1. clean (111) facet of bixbyite-structured In2O3, surface In atom (bonded to 5 O, and to O of the adsorbate; 0.9 Å below the adsorbate-free surface's top heavy atom) beside intact adsorbed iPrOH, coverage 0.56 × 10¹⁴ cm⁻²: HSE06 ΔSCF on r²SCAN+rVV10 geometries (remark: its calibration, in a metal, may not carry over) core-level In 3d5/2 binding energy (from the vacuum level of the adsorbate-free surface, calibrated to one measured line) 449.32 eV
2. clean InP(110), surface In atom (bonded to 3 P, and to F of the adsorbate; 0.4 Å below the adsorbate-free surface's top heavy atom; one of 2 alike) beside reacted SF6 (split into F3S (with no bond to the surface), 2 × F (on In) and F (on P)), coverage 0.68 × 10¹⁴ cm⁻²: r²SCAN ΔSCF on r²SCAN+rVV10 geometries (remark: its lab check passed, but had no case like this; its calibration, in a metal, may not carry over; other products may be lower) core-level In 3d5/2 binding energy (from the vacuum level of the adsorbate-free surface, calibrated to one measured line) 449.41 eV
3. clean InAs(110), surface In atom (bonded to 3 As, and to C of the adsorbate; 0.1 Å below the adsorbate-free surface's top heavy atom) beside the adsorbed product of the step ZnEt2 → ZnEt* + Et*, coverage 0.64 × 10¹⁴ cm⁻²: r²SCAN ΔSCF on r²SCAN+rVV10 geometries (remark: its lab check passed, but had no case like this; its calibration, in a metal, may not carry over; the product may have lower forms) core-level In 3d5/2 binding energy (from the vacuum level of the adsorbate-free surface, calibrated to one measured line) 448.76 eV